Calculated properties

PBEsol run on V₂RuBaO₈ (P3̄m1, trigonal) finished: density of states within about 0.4 eV of the Fermi level = 0.297 states/eV per atom, spin polarisation near the Fermi level = -63.24 %, largest spin moment on one atom = 1.086 μB
LDA run on AgMg₃Ba₄ (P4/mmm, tetragonal), Au-on-Mg substitution (14-fold site), substituted fraction x = 1/12 finished: density of states within about 0.4 eV of the Fermi level = 0.893 states/eV per atom
LDA run on ZnZr₄Mg (P4/mmm, tetragonal), Hf-on-Zr substitution (next to 4 Mg and 8 Zr), substituted fraction x = 1/16 finished: density of states within about 0.4 eV of the Fermi level = 0.963 states/eV per atom
PBEsol run on TiMnAgS₄ (Imma, orthorhombic), Cu-on-Ag substitution, substituted fraction x = 1/4 finished: density of states within about 0.4 eV of the Fermi level = 0.515 states/eV per atom, net spin moment of the cell = 0.005 μB, largest spin moment on one atom = 2.969 μB
r2SCAN+SOC run on Hf₄SbAs₂P (P6̄m2, hexagonal), Pb-on-Sb substitution, substituted fraction x = 1/4 finished: density of states within about 0.4 eV of the Fermi level = 0.299 states/eV per atom
r2SCAN+rVV10 run on Al₇MgSr₂ (P4̄m2, tetragonal) finished: density of states within about 0.4 eV of the Fermi level = 0.236 states/eV per atom
rVV10 run on W₃NbSSe₇ (Pm, monoclinic), neutral W vacancy (site 3 of 3), 24-atom supercell finished: density of states within about 0.4 eV of the Fermi level = 0.503 states/eV per atom
rev-vdW-DF2 run on Zr3Ta5C8 (C2/m) finished: density of states within about 0.4 eV of the Fermi level = 0.278 states/eV per atom
r2SCAN+SOC run on Rh₂ZrHf₃ (P4mm, tetragonal) finished: density of states within about 0.4 eV of the Fermi level = 0.723 states/eV per atom
HSE03 run on TiZr₃Te₈ (C2/m, monoclinic) finished: density of states within about 0.4 eV of the Fermi level = 0.241 states/eV per atom
r2SCAN+SOC run on In₅Pt₁₁ (P2/m, monoclinic), neutral Pt vacancy (site 3 of 7), 32-atom supercell finished: density of states within about 0.4 eV of the Fermi level = 0.390 states/eV per atom
v2-sregTM run on ZrLaN₂ (R3̄m, rhombohedral), neutral C in an interstitial position, 28-atom supercell finished: density of states within about 0.4 eV of the Fermi level = 0.250 states/eV per atom
PBEsol run on Co₄RhTa (F4̄3m, cubic), Ni-on-Co substitution, substituted fraction x = 1/16 finished: density of states within about 0.4 eV of the Fermi level = 1.365 states/eV per atom, spin polarisation near the Fermi level = -49.89 %, largest spin moment on one atom = 1.308 μB
PBEsol run on TiCo₆Si₄ (P6̄m2, hexagonal) finished: density of states within about 0.4 eV of the Fermi level = 0.753 states/eV per atom
HSE06 run on Ti₄LaBa₃O₁₂ (P4/mmm, tetragonal) finished: density of states within about 0.4 eV of the Fermi level = 0.169 states/eV per atom
HSE06 run on VRuGa (I4mm) finished: density of states within about 0.4 eV of the Fermi level = 0.363 states/eV per atom
M11-L run on W₃NbS₂Se₆ (Imm2, orthorhombic) finished: density of states within about 0.4 eV of the Fermi level = 0.331 states/eV per atom
HSE03 run on Rh₆MgSiAs₃ (P6̄m2, hexagonal) finished: density of states within about 0.4 eV of the Fermi level = 0.353 states/eV per atom
PBEsol run on Ti₂SiGe₃ (C222, orthorhombic), Al-on-Si substitution, substituted fraction x = 1/6 finished: density of states within about 0.4 eV of the Fermi level = 0.410 states/eV per atom
r2SCAN run on Sn₂Au₂CuAg (Cmme, orthorhombic) finished: density of states within about 0.4 eV of the Fermi level = 0.304 states/eV per atom
r2SCAN+rVV10 run on Cu₄Ni₃ (R3m, rhombohedral), Ag-on-Cu substitution (site 1 of 4), 6.25% Ag-doped finished: density of states within about 0.4 eV of the Fermi level = 0.712 states/eV per atom, spin polarisation near the Fermi level = -52.36 %, net spin moment of the cell = 7.241 μB, largest spin moment on one atom = 0.762 μB
r2SCAN+D3(BJ) run on La12InSn3 (P4/mmm), neutral Sn vacancy (site 2 of 2), 32-atom cell finished: density of states within about 0.4 eV of the Fermi level = 1.267 states/eV per atom
vdW-DF3-opt1 run on Sc₅As₄Se (Immm, orthorhombic), neutral Sc vacancy (site 1 of 3), 30-atom supercell finished: density of states within about 0.4 eV of the Fermi level = 0.180 states/eV per atom
r2SCAN run on SnIn₂Mg₉ (P4/mmm, tetragonal), neutral Mg vacancy (site 2 of 4), 24-atom supercell finished: density of states within about 0.4 eV of the Fermi level = 0.394 states/eV per atom
HSE06 run on Ga₆Cu₃La₂ (P31m, trigonal) finished: density of states within about 0.4 eV of the Fermi level = 0.447 states/eV per atom
r2SCAN+rVV10 run on Ti2NbCN2 (I4/mmm), neutral C interstitial, 30-atom cell finished: density of states within about 0.4 eV of the Fermi level = 0.338 states/eV per atom
HSE06 run on Al₃Ir₂La (Cmcm, orthorhombic), neutral Al interstitial, 24-atom supercell finished: density of states within about 0.4 eV of the Fermi level = 0.334 states/eV per atom
SG4 run on TiZr₇N₈ (P4/mmm, tetragonal), neutral B in an interstitial position, 32-atom supercell finished: density of states within about 0.4 eV of the Fermi level = 0.309 states/eV per atom
HSEsol run on TaNbN (P-3m1), neutral H interstitial, 24-atom cell finished: density of states within about 0.4 eV of the Fermi level = 0.348 states/eV per atom
vdW-DF run on Cu₂Rh (P3̄m1, trigonal), Ag-on-Rh substitution, substituted fraction x = 1/9 finished: density of states within about 0.4 eV of the Fermi level = 0.687 states/eV per atom
LAK run on VWMo₂Se₅Te₃ (Pm, monoclinic) finished: density of states within about 0.4 eV of the Fermi level = 0.385 states/eV per atom
HSE06 run on AmOCl (P4/nmm) (remark: doubtful) finished: density of states within about 0.4 eV of the Fermi level = 0.000 states/eV per atom